| crystal | symmetry | functional | density of states within about 0.2 eV of the Fermi level [states/eV per atom] |
|---|---|---|---|
| SrN | C2/m | PBEsol | 0.524 |